CH2NC(a) → CHNC(a) + H(a) on RuAl(110)-Al/Ru / rev-vdW-DF2 (remark: not checked against measurements) / reaction energy (each species adsorbed separately) -0.15 eV
ZrSiO4 (I4_1/amd), vacancy-F pair (VZr–FO), charge 0, spin 1/2, about C1 symmetry, nucleus: Zr with 8 O at 2.13 to 2.28 Å, 4.16 Å from the atom with the most spin / HSE06 (remark: this charge is never the stable one; the isotropic part lacks core polarization) / axial ⁹¹Zr hyperfine coupling b (A∥ = a + 2b) -0.14 MHz